Task: estimate the r2SCAN meta-GGA result for Np2AsN2 (space group P-3m1).
Answer: calculated band gap E<sub>g</sub> 0.0 eV

Task: estimate the r2SCAN meta-GGA result for InNb<sub>6</sub>S<sub>8</sub> (space group #147).
Answer: wavelength of the dip in R(λ) 620 nm and reflectance at the dip 43 %

Task: estimate the r2SCAN meta-GGA result for Au<sub>5</sub>Bi (space group #65).
Answer: optical absorption per unit volume of a small spherical particle in water between 400 and 700 nm 17 μm²/μm³ and optical absorption per unit volume of a small spherical particle in water between 700 and 1350 nm 3.4 μm²/μm³

Q: What does r2SCAN+rVV10 give for Rb2HfCl4F2 (space group C2/m)?
A: The hole effective mass along b is 1.8 m₀, the hole eff. mass (3° from bc-plane normal) is 3.6 m₀ and the valence-band hole effective mass at an angle of 3° to c is 9.2 m₀.

Q: What does r2SCAN shifted to the HSE06 gap give for K<sub>2</sub>TiTeO<sub>6</sub> (space group #146)?
A: The direct absorption edge (α = 1 μm⁻¹) is 4.32 eV, the calculated energy difference ΔE (absorption onset minus band gap) is 0.19 eV, the direct absorption edge (α = 10 μm⁻¹) is 5.06 eV, the absorption coefficient at 589 nm from direct transitions is 0.00 per μm and the ideal solar cell efficiency η (thickness L = 0.5 μm, direct absorption) is 0.0 %.

Q: What does r2SCAN meta-GGA give for Y<sub>6</sub>Au<sub>2</sub>Se (space group #14)?
A: The V<sub>zz</sub>(Se) is -2.11 ×10²¹ V/m² and the η<sub>Q</sub>(Se) is 0.86.

Q: What does r2SCAN meta-GGA give for Ti<sub>8</sub>CrGe<sub>2</sub> (space group #71)?
A: The average volume of titanium atoms by Bader partitioning is 13.2 Å^3, the average volume of chromium atoms by Bader partitioning is 21.0 Å^3 and the average volume of germanium atoms by Bader partitioning is 25.0 Å^3.

Task: estimate the r2SCAN+U result for Tl<sub>3</sub>CaNi<sub>2</sub>F<sub>9</sub> (space group #164).
Answer: E_above_hull 8 meV per atom, calculated density 7.04 g cm⁻³ and formation enthalpy with spin-orbit coupling -2.512 eV/atom

Q: What does r2SCAN+rVV10 give for MgIn<sub>2</sub>Te<sub>4</sub> (space group #111)?
A: The enthalpy of formation is -0.6 eV/atom.

Q: What does r2SCAN meta-GGA give for BaPtSn (space group #198)?
A: The shortest Pt–Sn bond length is 2.59 angstrom and the shortest Ba–Pt bond length is 3.28 angstrom.

Task: estimate the r2SCAN meta-GGA result for Sc<sub>3</sub>CrGa<sub>3</sub>Ge<sub>2</sub> (space group #189).
Answer: enthalpy of formation -0.6 eV/atom

Task: estimate the r2SCAN meta-GGA result for FePd<sub>5</sub>Au<sub>2</sub> (space group #139).
Answer: L* (CIELAB colour) 83, a* 1, colour coordinate b* 4 and metric chroma C*<sub>ab</sub> 4